First-principles data

CrMo4V8 (space group C2/m, no. 12)
functional: WC
DOS within ~0.4 eV of EF: 1.064 states/eV per atom

Pt12InSn3 (space group P4/mmm)
functional: BEEF-vdW
DOS within ~0.4 eV of EF: 0.439 states/eV per atom

MoMnFeGa (space group F-43m), Ge substituting for Ga, 1 in 8
functional: HSE06
DOS within ~0.4 eV of EF: 0.139 states/eV per atom

ordered Sc2S0.5Se2.5 (space group C2/m, no. 12), P_Se (site 1 of 3), site fraction 1/15
functional: PBEsol
remark: doubtful: it relaxed to a cell whose proportions differ from the given one's by over 8%
DOS within ~0.4 eV of EF: 0.218 states/eV per atom

Hf3Ge2 (space group P4/mbm), Fe substituting for Ge, 1 in 12
functional: r2SCAN
DOS within ~0.4 eV of EF: 0.646 states/eV per atom

V6RhNi (space group Pm-3)
functional: WC
DOS within ~0.4 eV of EF: 1.129 states/eV per atom

Nb2TiAs (space group I-4, no. 82)
functional: HSE06
DOS within ~0.4 eV of EF: 0.564 states/eV per atom

ordered Hf0.25Zr0.75 (space group Pmm2, no. 25), Hf_Zr× (site 2 of 3), 32-atom simulation cell
functional: PBEsol
DOS within ~0.4 eV of EF: 1.130 states/eV per atom

Au7AgIn6Sn2 (space group Pmm2)
functional: r2SCAN-L
DOS within ~0.4 eV of EF: 0.325 states/eV per atom

AlGa6Mg (space group P4/mmm, no. 123), Sn_Ga (next to 8 Ga and 4 Mg), dopant: Sn, 4.17%
functional: r2SCAN-L
DOS within ~0.4 eV of EF: 0.370 states/eV per atom

NpYH4 (space group P4/mmm, no. 123)
functional: r2SCAN+SOC
DOS within ~0.4 eV of EF: 0.369 states/eV per atom
maximum atom-resolved spin moment: 3.534 μ_B
magnitude of the largest atomic orbital magnetic moment: 1.724 μ_B

Cu3Au-type SnPt3, Ge_Pt, site fraction 1/24
functional: r2SCAN+SOC
DOS within ~0.4 eV of EF: 0.397 states/eV per atom